Simulation summary

Calculations on FeCo₃Ir intermetallic (No. 12) with r2SCAN yield a mean Bader basin volume (Fe) of 10.4 Å³, a mean Bader basin volume (Co) of 10.7 Å³ and a mean Bader basin volume (Ir) of 17.4 Å³. Calculations on the silver gallium iodide AgGaI₄ (No. 82) with r2SCAN+rVV10 yield a field gradient Vzz (Ag) of 0.70 ×10²¹ V/m², a field gradient's asymmetry (Ag) of 0.00, a field gradient Vzz (Ga) of 0.70 ×10²¹ V/m², a field gradient's asymmetry (Ga) of 0.00, a quadrupole coupling size (Ga) of 2.88 MHz and a highest NQR line (Ga) of 1.44 MHz. Calculations on Na₆P₄O₁₀·4H₂O (No. 2) with r2SCAN yield a volume of 11 Å³/atom. With r2SCAN, we obtain for LaHf₂Sn intermetallic (No. 63) a mean Bader basin volume (La) of 27.1 Å³, a mean Bader basin volume (Hf) of 21.2 Å³ and a mean Bader basin volume (Sn) of 38.8 Å³. Calculations on Sc2Ga3Al3 (Pmmm) with r2SCAN yield a resistivity times mean free path along worst axis of 13.9 ×10⁻¹⁶ Ω m². Calculations on Cs3V4O8(TeO3)2Cl (Pnnm) with HSE06 yield a sizes of the largest moments within atomic spheres (V) of 0.68 μB. Calculations on Y₂Pd₃Zn intermetallic (No. 194) with r2SCAN yield an interband ε2 (0.5 eV) of 46, an interband ε2 (0.75 eV) of 40, an interband ε2 (1 eV) of 38, an interband ε2 (1.25 eV) of 26, an interband ε2 (1.5 eV) of 25 and an interband ε2 (2 eV) of 19. Calculations on Y₄NiAl₃ intermetallic (No. 123) with r2SCAN yield a nearest neighbours (Y–Ni) of 2.96 Å and a nearest neighbours (Y–Al) of 3.11 Å. Calculations on NiIrCuAl intermetallic (No. 216) with r2SCAN (remark: metallic, and in good metals electrons carry most of the heat) yield an electronic thermal conductivity by Wiedemann Franz at 300 K of 100 W/(m K), a bulk over shear modulus of 3.03, a longitudinal sound speed of 5.22 km/s, a transverse sound speed of 2.50 km/s, a mean sound speed of 2.81 km/s, a Debye temperature of 362 K and a minimum lattice thermal conductivity of 1.1 W/(m K). Calculations on the strontium chromium oxide Sr₂CrO₄ (No. 33) with r2SCAN+U yield a mean Bader basin volume (Sr) of 17.0 Å³, a mean Bader basin volume (Cr) of 8.1 Å³ and a mean Bader basin volume (O) of 15.5 Å³. Calculations on La₄FeRu₃As₄O₄ (No. 111) with r2SCAN (remark: metallic, and in good metals electrons carry most of the heat) yield a bulk over shear modulus of 1.96, a longitudinal sound speed of 4.80 km/s, a transverse sound speed of 2.65 km/s, a mean sound speed of 2.95 km/s, a Debye temperature of 334 K and a minimum lattice thermal conductivity of 0.81 W/(m K). With r2SCAN+rVV10, we obtain for C₇H₇CaNO₆ (No. 15) a formation energy of -0.9 eV/atom. With r2SCAN, we obtain for Zr₂Pd₄ZnAl intermetallic (No. 164) a field gradient Vzz (Zr) of -6.77 ×10²¹ V/m², a field gradient's asymmetry (Zr) of 0.00, a quadrupole coupling size (Zr) of 28.8 MHz, a highest NQR line (Zr) of 8.65 MHz, a field gradient Vzz (Zn) of 6.55 ×10²¹ V/m² and a field gradient's asymmetry (Zn) of 0.00. With r2SCAN+rVV10, we obtain for C₂₀H₁₄Cl₂ (No. 14) an electron density of states mass of 4.4 m_e, an effective density of conduction states at 300 K of 2.3e+20 per cm³, a distance to the next conduction band of 0.03 eV, a hole mass of 2.3 m_e, a hole density of states mass of 2.7 m_e and an effective density of valence states at 300 K of 1.1e+20 per cm³. With r2SCAN, we obtain for SrErCuS3 (Cmcm) a formation energy of -2.0 eV/atom. With r2SCAN, we obtain for CsBiBrF₃ (No. 12) an electron density of states mass of 1.3 m_e, an effective density of conduction states at 300 K of 3.9e+19 per cm³, a distance to the next conduction band of 0.87 eV, a hole mass of 4.3 m_e, a hole density of states mass of 6.7 m_e and an effective density of valence states at 300 K of 4.3e+20 per cm³.